Formula & Space group & System & Method & Result \\
\hline
O3SnZr2 & No. 187 & - & DFT-r2SCAN & mean density of states in a window of roughly ±0.2 eV centred on EF 0.523 states/eV per atom \\
INa3S & No. 221 & input symmetry: R32, No. 155 & PW91 & formation energy from the elements -1.19 eV atom⁻¹ \\
RuTi & No. 221 & fixed RuAl cell & optB88-vdW & bulk modulus 292 GPa \\
MgO6Sn5 & No. 99 & +1.6% (001) biaxial strain & PBE+D3(BJ) & average volume per atom 17.6 Å^3/atom \\
Co3Ni3Sb2 & No. 99 & - & DFT-PBEsol & magnetic moment 0.14 Bohr magnetons per atom \\
Ti2NbVO8 & C2/m & - & CHGNet 0.3.0 (machine-learned potential) & lowest optical-branch frequency at the BZ center (negative for an imaginary mode) -103.9 cm^-1 \\
NbSeTe & - & atomically thin sheet & DFT (LDA) & lowest optical-branch frequency at the BZ center (negative for an imaginary mode) 107.0 cm^-1 \\
MoS3SeW & No. 156 & -3.6% uniaxial deformation along [0001], cell otherwise fixed & PBE+D3(BJ) & avg. NN distance rNN 2.420 Å; shortest W–X distance (X in the first shell) 2.401 Å; longest W–X distance (X = first-shell neighbor) 2.521 Å \\